First-principles data

When TaZrWMo (F-43m) is calculated with PET-OMAD-S (machine-learned potential), the energy of formation is 0.04 eV per atom.

When TiPtGe (P6_3/mmc, no. 194) is calculated with r2SCAN+D3(BJ)+SOC, the energy of formation is -0.78 eV per atom.

We ran SevenNet-0 (machine-learned potential) on Ti4RhCu3 (P4mm, no. 99) and found that its energy of formation is -0.30 eV per atom.

We ran GGA-PBEsol on CaInLiS3 (C2/m, no. 12) and found that its energy of formation is -1.31 eV per atom.

We ran rVV10 on Cu2TeI6 (R-3, no. 148) and found that its energy of formation is -0.46 eV per atom.

We ran r2SCAN+D3(BJ) on HfTa2S5Se (P3m1, no. 156) and found that its energy of formation is -1.39 eV per atom.

When HfTiAuCu (P4mm, no. 99) is calculated with PET-OMat-S (machine-learned potential), the energy of formation is -0.35 eV per atom.

We ran GGA-PBEsol on EuAg2GaGe (I4mm, no. 107) and found that its energy of formation is -0.42 eV per atom.